Simulation summary

At the rev-vdW-DF2 level, (As2I4)(NH3) in P1 shows a magnetic moment of 0.00 μB per atom. At the r2SCAN level, CaFeO(BO3) in Ama2 shows a magnetic moment of 0.00 μB per atom. At the r²SCAN+U level, Na2CaTiO4 in P21/m shows a magnetic moment of 0.00 μB per atom. According to r²SCAN+U, Mn2MoO5 in C2/m has a magnetic moment of 0.00 μB per atom.